Calculated properties

DFT-PBEsol run on cubic Ag3VTe4 (space group P-43m) finished: enthalpy of formation = -0.10 eV atom⁻¹
DFT-HSE06 run on Ag4Al3 (space group Immm) finished: enthalpy of formation = -0.06 eV atom⁻¹
WC run on tetragonal Rh3IrAl4 (space group P4/mmm) finished: enthalpy of formation = -1.04 eV atom⁻¹
DFT-r2SCAN run on AlY2LuO6 (space group P3m1) finished: enthalpy of formation = -3.46 eV atom⁻¹
DFT-HSE06 run on hexagonal HfAuZn (space group P-6m2) (remark: doubtful: it includes the strain energy of another functional's geometry) finished: enthalpy of formation = -0.36 eV atom⁻¹
DFT (LDA) run on triclinic LiGaGeSeS3 (space group P1) (remark: doubtful: it includes the strain energy of another functional's geometry) finished: enthalpy of formation = -0.75 eV atom⁻¹
DFT-PBEsol run on Ba2CaBi2 (space group P-3m1) finished: enthalpy of formation = -0.87 eV atom⁻¹
PET-OMAD-S (machine-learned potential) run on trigonal Mg3Cd3S5Se (space group P3m1) finished: enthalpy of formation = -0.99 eV atom⁻¹
r2SCAN+rVV10 run on tetragonal Ag2ZnPbSe4 (space group I-4) (remark: doubtful: it includes the strain energy of another functional's geometry) finished: enthalpy of formation = -0.32 eV atom⁻¹
DFT-HSE06 run on tetragonal V2Ir3 (space group I4/mmm) finished: enthalpy of formation = -0.35 eV atom⁻¹
SOGGA11 run on tetragonal Ga7PSb6 (space group I-4m2) finished: enthalpy of formation = -0.02 eV atom⁻¹
vdW-DF-C09 run on Sb4S5 (space group P21) (remark: doubtful: it includes the strain energy of another functional's geometry) finished: enthalpy of formation = -0.25 eV atom⁻¹